Computed values

Eu2 Se5 Y2 (Cmcm, No. 63); r2SCAN; formation energy: -2.25 eV/atom